First-principles data

GeOsSc [P6̄2m], (101̄0) surface, terminated by Sc over Ge / r2SCAN / outer atoms move out from slab middle (Sc): -0.12 Å
CaNa₂O₇P₂ [P1̄], (001) surface, terminated by NaO over O / r2SCAN / outer atoms move out from slab middle (Na): -0.24 Å / outer atoms move out from slab middle (O): 0.04 Å
BSc₃Sn [Pm3̄m], (111) surface, terminated by half a plane of B over Sc₃Sn / r2SCAN / outer atoms move out from slab middle (B): -0.07 Å
Ag₂Ba₅ [C2/c], (110) surface, terminated by Ba over BaAg / r2SCAN / outer atoms move out from slab middle (Ba): -0.40 Å
BeCa₂O₇Si₂ [P4̄2₁m], (101) surface, terminated by O over Ca, 2 O, Si and BeO / r2SCAN / outer atoms move out from slab middle (O): 0.03 Å
3R delafossite CuO₂Y, (112̄0) surface, terminated by CuO2Y over CuO2Y / r2SCAN / outer atoms move out from slab middle (Y): -0.18 Å / outer atoms move out from slab middle (O): -0.11 Å / outer atoms move out from slab middle (Cu): -0.16 Å
MgO₃V [Cmcm], (111) surface, terminated by O over O and MgV / r²SCAN+U / outer atoms move out from slab middle (O): -0.03 Å
CaMn2P2 [P-3m1], (10-10) surface, ending in MnP over Ca / r2SCAN / outer atoms move out from slab middle (Mn): -0.63 Å / outer atoms move out from slab middle (P): -0.15 Å
Ge₂LaNi₂ [I4/mmm], (101) surface, terminated by half a plane of La over Ni / r2SCAN / outer atoms move out from slab middle (La): -0.27 Å
BiGaO₃ [Pcca], (100) surface, terminated by half a plane of O over O and BiGa / r2SCAN / outer atoms move out from slab middle (O): -0.66 Å
AgAsS [Pnma], (100) surface, terminated by Ag over S / r2SCAN / outer atoms move out from slab middle (Ag): -0.47 Å
ordered Hg₀.₅Zn₀.₅Te [I4̄2d], (102) surface, terminated by Te over Hg₂Zn₂Te₂ / r²SCAN+rVV10 / outer atoms move out from slab middle (Te): 0.23 Å
SrAu3In3 [Pmmn], (001) surface, ending in Au over 2 In / r2SCAN / outer atoms move out from slab middle (Au): -0.24 Å
Au₂HfIn [Fm3̄m], (111) surface, terminated by half a plane of In over Au / r2SCAN / outer atoms move out from slab middle (In): -0.28 Å
H₂KNO₃S [Pbcm], (100) surface, terminated by O over S / r2SCAN / outer atoms move out from slab middle (O): -0.04 Å
Ga₂Sc [Cmmm], (010) surface, terminated by Ga over Sc / r2SCAN / outer atoms move out from slab middle (Ga): -0.16 Å
AgCrHfS₄ [Imma], (101) surface, terminated by half a plane of Cr over Ag / r2SCAN / outer atoms move out from slab middle (Cr): -0.56 Å
Ga₃Ru [P4₂/mnm], (111) surface, terminated by half a plane of Ga over Ga / r2SCAN / outer atoms move out from slab middle (Ga): -0.25 Å
Br₂Hg₂S₂Sn [P2₁/c], (100) surface, terminated by Br over SnS / r²SCAN+rVV10 / outer atoms move out from slab middle (Br): 0.06 Å
Ge₂Ir [C2/m], (010) surface, terminated by Ge2Ir over Ge2Ir / r2SCAN / outer atoms move out from slab middle (Ir): -0.26 Å
Y(SO4)(OH) [P21/c], (011) surface, ending in O (out of SO) over O (out of YO), half a plane of H, Y (out of YO), 2 O, S (out of SO) and 2 O / r2SCAN / outer atoms move out from slab middle (O): 0.36 Å
CSi₂V₄ [Pbam], (100) surface, terminated by V over V and Si / r2SCAN / outer atoms move out from slab middle (V): -0.04 Å
9R Cu, (101̄1) surface, terminated by Cu over Cu and Cu / r2SCAN / outer atoms move out from slab middle (Cu): -0.12 Å
AsBi₂Te [R3̄m], (101̄4) surface, terminated by Bi over AsTe / r²SCAN+rVV10 / outer atoms move out from slab middle (Bi): -0.29 Å